Q: What does r2SCAN+rVV10 give for an orthorhombic FeSe2 (010)/hexagonal K3Sb (10-11) stack, lattice match 2?
A: The interface separation energy is 0.721 J/m², the shortest nearest-neighbor distance across the interface is 2.62 Å and the interface dipole Δ is 2.66 eV.

Q: What does r2SCAN+rVV10 give for P4/mmm TiAlN2(001) [rock salt (100)] on F-43m ScAuSn(110), fit 2 (remark: this method failed a lab check: work of separation)?
A: The interface separation energy is 1.77 J/m².